{"formula": "Cu2MgO4", "sg": "Fd-3m", "xc": "r²SCAN shifted to the HSE06 gap", "long-wavelength refractive index": 2.50, "high-frequency relative permittivity": 6.23, "n at 589 nm": 2.88, "threshold energy for direct absorption of 1 per micrometer [eV]": 2.50, "calculated E_onset − Eg [eV]": 0.41, "threshold energy for direct absorption of 10 per micrometer [eV]": 2.72}
{"formula": "Ga4SnSb2Te", "sg": "I-42m", "xc": "r²SCAN+rVV10 shifted to the HSE06 gap", "long-wavelength refractive index": 3.76, "high-frequency relative permittivity": 14.1, "n at 589 nm": 4.98, "Δn (long-wavelength limit)": 0.024, "birefringence value (Δn) at λ = 589 nm": 0.085, "threshold energy for direct absorption of 1 per micrometer [eV]": 0.88}
{"formula": "Sr5TaN5", "sg": "Pbcm", "xc": "r²SCAN shifted to the HSE06 gap", "long-wavelength refractive index": 2.31, "high-frequency relative permittivity": 5.33, "n at 589 nm": 2.48, "Δn (long-wavelength limit)": 0.039, "birefringence value (Δn) at λ = 589 nm": 0.082, "threshold energy for direct absorption of 1 per micrometer [eV]": 2.53}
{"formula": "Cs3Ca2PaSe6", "sg": "C2/m", "xc": "r²SCAN+rVV10 shifted to the HSE06 gap", "long-wavelength refractive index": 2.18, "high-frequency relative permittivity": 4.76, "n at 589 nm": 2.30, "Δn (long-wavelength limit)": 0.033, "birefringence value (Δn) at λ = 589 nm": 0.051, "Abbe coefficient": 12}
{"formula": "K4Au2BiAs", "sg": "Amm2", "xc": "r²SCAN+rVV10 shifted to the HSE06 gap", "long-wavelength refractive index": 2.78, "high-frequency relative permittivity": 7.71, "n at 589 nm": 3.66, "Δn (long-wavelength limit)": 0.620, "birefringence value (Δn) at λ = 589 nm": 1.341, "threshold energy for direct absorption of 1 per micrometer [eV]": 1.91}
{"formula": "K2PaU2Se6", "sg": "C2/m", "xc": "r²SCAN+rVV10 shifted to the HSE06 gap", "long-wavelength refractive index": 2.89, "high-frequency relative permittivity": 8.38, "n at 589 nm": 2.04, "Δn (long-wavelength limit)": 0.983, "birefringence value (Δn) at λ = 589 nm": 0.405, "threshold energy for direct absorption of 1 per micrometer [eV]": 0.96}
{"formula": "V4OF11", "sg": "P-1", "xc": "r²SCAN+U shifted to the HSE06 gap", "long-wavelength refractive index": 1.71, "high-frequency relative permittivity": 2.92, "n at 589 nm": 1.77, "Δn (long-wavelength limit)": 0.242, "birefringence value (Δn) at λ = 589 nm": 0.305, "Abbe coefficient": 12}
{"formula": "Cs2BaCu2F7", "sg": "I4/mmm", "xc": "r²SCAN shifted to the HSE06 gap", "long-wavelength refractive index": 2.49, "high-frequency relative permittivity": 6.19, "n at 589 nm": 1.36, "Δn (long-wavelength limit)": 1.635, "birefringence value (Δn) at λ = 589 nm": 0.451, "threshold energy for direct absorption of 1 per micrometer [eV]": 0.66}